[PBE0-D3(BJ)//ωB97X-D3(BJ)] unimolecular decomposition of SnHI(g) to SnH(g) and I(g) (remark: not checked against measurements): bond dissociation energy at 0 K = 2.75 eV
[CCSD(T)//ωB97X-D3(BJ)] unimolecular decomposition of PH2(CF3)(g) to PH(CF3)(g) and H(g) (remark: not checked against measurements): bond dissociation energy at 0 K = 3.50 eV
[B2GP-PLYP-D3(BJ)//ωB97X-D3(BJ)] the gas-phase dissociation CuCp(C2H4) → Cu(C2H4) + Cp (remark: not checked against measurements): bond dissociation energy at 0 K = 4.03 eV
[PBE0-D3(BJ)//ωB97X-D3(BJ)] the gas-phase dissociation HfS → Hf + S (remark: not checked against measurements; includes a large, rough spin-orbit shift; an atom's spin-orbit lowering may be too small): bond dissociation energy at 0 K = 5.94 eV
[B2GP-PLYP-D3(BJ)//ωB97X-D3(BJ)] the gas-phase dissociation MoCl2(NMe2) → MoCl2 + NMe2 (remark: not checked against measurements): bond dissociation energy at 0 K = 3.56 eV
[PBE0-D3(BJ)//ωB97X-D3(BJ)] unimolecular decomposition of SbOBr(g) to SbO(g) and Br(g) (remark: not checked against measurements): bond dissociation energy at 0 K = 2.92 eV
[r2SCAN-D4//ωB97X-D3(BJ)] gas-phase dissociation SnMeI → SnMe + I (remark: not checked against measurements): bond dissociation energy at 0 K = 2.84 eV
[ωB97M-V//ωB97X-D3(BJ)] gas-phase dissociation CF3CH=CHCF3 → CF3CHCH + CF3, parent molecule: (E)-1,1,1,4,4,4-hexafluoro-2-butene (remark: not checked against measurements): bond dissociation energy at 0 K = 4.72 eV
[ωB97M-V//ωB97X-D3(BJ)] unimolecular decomposition of TaO(OH)3(g) to Ta(OH)3(g) and O(g) (remark: not checked against measurements): bond dissociation energy at 0 K = 7.91 eV
[ωB97M-V//ωB97X-D3(BJ)] the gas-phase dissociation Se(NH2)2 → Se(NH2) + NH2 (remark: not checked against measurements): bond dissociation energy at 0 K = 2.29 eV
[CCSD(T)//ωB97X-D3(BJ)] unimolecular decomposition of SiFCl3(g) to SiCl3(g) and F(g) (remark: not checked against measurements): bond dissociation energy at 0 K = 6.67 eV
[ωB97M-V//ωB97X-D3(BJ)] gas-phase dissociation nacnac → CH3NC(CH3)CHC(CH3)NCH2 + H, parent molecule: the neutral radical of the N,N'-dimethyl-2,4-pentanediiminato ligand (remark: not checked against measurements): bond dissociation energy at 0 K = 2.06 eV